Task: estimate the r²SCAN+rVV10 result for Ca₃SnO(110) covered by TaSi₂(101̄0), fit 2.
Answer: minimum interfacial distance 1.98 angstrom and interface dipole potential step ΔV 1.68 eV

Q: What does r²SCAN+rVV10 give for Ag₂BaSnS₄(100) covered by SrSn₂As₂(0001)?
A: The minimum interfacial distance is 3.13 angstrom and the interface dipole potential step ΔV is -0.499 eV.